Computed values

Formula & Space group & experimental value & Functional & Result \\
\hline
Pt$_{3}$IrSi$_{2}$(001) & I-42d & - & r2SCAN & γ$_{surf}$ 2.1 J/m2 \\
alamosite (PbSiO$_{3}$) & - & formation enthalpy = -273.83 kcal/mol (alamosite) & HSE06 & E$_{form}$ -2.2 eV/atom \\
Sc$_{3}$La$_{3}$Sr$_{3}$Ge$_{2}$SiO$_{18}$(01-11) & P3 & - & r2SCAN & γ$_{surf}$ 1.2 J/m2 \\
VSbO$_{5}$ & P2$_{1}$2$_{1}$2$_{1}$ & - & r²SCAN+U+rVV10 & theoretical density 3.99 g/cm³; energy above the lowest-energy combination of other phases 12 meV atom⁻¹ \\
RbSbO$_{2}$ & C2/c & - & r2SCAN & calculated electronic band gap 2.6 eV \\
GdNaSi$_{2}$N$_{4}$ & I-4 & - & r2SCAN & shear modulus μ 83 GPa; elastic modulus (E) 210 GPa \\
Sr$_{3}$Tl$_{4}$O$_{5}$ & P2$_{1}$/m & - & HSE06 & atomic volume 22 A^3/atom \\
NiTa & Cmcm & - & r2SCAN & theoretical density 13.94 g/cm³; energy above the lowest-energy combination of other phases 107 meV atom⁻¹; cohesive energy 6.49 eV/atom; DOS(E$_{F}$) 0.77 per eV per atom \\